Computed values

With DFT-HSE06, we obtain for O interstitial near the amorphous HfO2/amorphous In2O3 interface (2.5 Å from interface 1 in a-HfO2, coordinated by 2 Hf and 1 O in the +2 charge state and by 3 Hf in the -2 charge state) (remark: one site in one model; a metastable level; the defect moves or rebonds away from this site; this method missed its lab check) a 0/-1 CTL referenced to the VBM of amorphous In2O3 of 1.79 eV, a trap depth below the conduction band of amorphous In2O3, 0/-1 transition of 0.25 eV, a 0/-1 CTL referenced to the VBM of amorphous HfO2 of 2.07 eV and a trap depth below the conduction band of amorphous HfO2, 0/-1 transition of 3.48 eV.